DFT results

MoSSe (space group P63mc), P substituting for S, 1 in 8 / PBE+D3(BJ) / cell length a: 3.225 Å / length of lattice vector c: 12.15 Å / mean dopant-site bond length (CN = 3): 2.404 Å / ΔV_atom/V_atom: -1.113 %
GeSi9 (space group Cm), B substituting for Si (site 3 of 9), 1 in 27 / r²SCAN / cell length a: 6.638 Å / cell length b: 3.834 Å / length of lattice vector c: 15.71 Å / mean dopant-site bond length (CN = 4): 2.104 Å / ΔV_atom/V_atom: -2.753 %
ordered InSe0.5S0.5 (space group #164), -1.5% biaxial strain in the (0001) plane / PBE+D3(BJ) / cell length a: 3.897 Å / length of lattice vector c: 16.62 Å
YbBiSb (space group Amm2), Si substituting for Sb (next to 4 Bi, 2 Sb and 6 Yb), 1 in 12 / PBE / cell length a: 4.486 Å / cell length b: 4.574 Å / length of lattice vector c: 16.72 Å / mean dopant-site bond length (CN = 12): 3.442 Å / ΔV_atom/V_atom: -0.945 %
ordered MoS1.5Se0.5 (space group #164), bismuth replacing selenium, substituted fraction x = 1/6 / r2SCAN+D3(BJ) / cell length a: 3.200 Å / length of lattice vector c: 25.28 Å / mean dopant-site bond length (CN = 3): 2.888 Å / ΔV_atom/V_atom: 1.078 %
ordered Rb0.5K0.5H (space group #166), barium replacing potassium, substituted fraction x = 1/7 / PBE / cell length a: 4.151 Å / length of lattice vector c: 20.41 Å / mean dopant-site bond length (CN = 6): 2.764 Å / ΔV_atom/V_atom: 1.234 %
Fe2AlB2 (space group Cmmm), C substituting for B, 25% C / PBE / cell length a: 2.857 Å / cell length b: 11.02 Å / length of lattice vector c: 2.881 Å / mean dopant-site bond length (CN = 2): 1.649 Å / ΔV_atom/V_atom: -1.032 %
PtCo2Ni (space group P3m1) / PBEsol / cell length a: 2.596 Å / length of lattice vector c: 8.136 Å